DFT results

[rev-vdW-DF2] Ga₃In₃S₂Se₄ (Cm), -3% [100] uniaxial strain, lateral dimensions fixed: hole effective mass (harmonic mean over directions) = 0.138 m₀, energy relative to the unstrained structure = 2.844 meV atom⁻¹, longitudinal stress in uniaxial tension (+) or compression (−) = -1.117 GPa
[PBE+D3(BJ)] CuGaSb₂Te₅ (P3m1), +3.6% (0001) biaxial strain: N(E) within ~0.2 eV of E_F = 0.337 states/eV per atom, average in-plane normal stress (+ tensile, − compressive) = 2.348 GPa
[AM05] C₂HfTa₃ (P6₃/mmc): N(E) within ~0.4 eV of E_F = 0.583 states/eV per atom
[GGA-PBEsol] CoFeO₃ (R3̄): N(E) within ~0.2 eV of E_F = 0.801 states/eV per atom, spin polarisation of the electronic states near the Fermi level = 7.96 %, largest atomic spin magnetic moment = 3.150 μ_B
[MACE-MPA-0 (machine-learned potential)] Au₃In (Pm3̄m): lowest ω_opt(Γ) (< 0 if imaginary) = 47.36 1/cm
[PET-MAD-S 1.6 (machine-learned potential)] PdNiSi2 (Pmc21), -2.4% uniaxial strain along [100]: energy relative to the unstrained structure = 1.894 meV atom⁻¹, longitudinal stress in uniaxial tension (+) or compression (−) = -1.835 GPa
[LAK] AlLiO₆Ti₂ (Pmm2) (remark: doubtful: the cells may differ in a second way, such as a distortion that only some of them made, so their differences needn't come from the stated change): computed electronic band gap = 3.48 eV
[GGA-PBEsol] zinc tin nitride (R3m): volume = 13.5 A^3/atom